Computed values

Crystal	System	Method	Remark	Result
4H-silicon carbide	complex formed by B at the C position and B at the Si position (B_{C}–B_{Si}), 4H polytype, charge -1, spin 1/2, on the hexagonal site of Si and the quasi-cubic site of C, about Cs symmetry, nucleus: C with 4 Si at 1.88 to 1.91 Å, 3.14 Å from the atom with the most spin, mean of 2 alike	PBEsol on HSE06 geometries	-	isotropic ¹³C hyperfine coupling constant 7.27 MHz; b(¹³C) (where A∥ = a + 2b) 3.99 MHz; site spin magnetisation (Voronoi-cell integration) 0.037 electrons
diamond (carbon)	B–vacancy pair (B_{C}–V_{C}), charge 0, spin 1/2, about Cs symmetry, nucleus: C with 4 C at 1.50 to 1.56 Å, 1.5 Å from the atom with the most spin, mean of 2 alike	HSE06	may be spin-contaminated	isotropic ¹³C hyperfine coupling constant -15.9 MHz; b(¹³C) (where A∥ = a + 2b) 1.16 MHz; site spin magnetisation (Voronoi-cell integration) -0.003 electrons; site-projected net spin of s character (PAW sphere) -0.003 electrons; site-projected net spin of p character (PAW sphere) -0.011 electrons